DFT results

DFT-PBEsol run on LiIrBiAsO6 (R3, no. 146) finished: bulk modulus = 94 GPa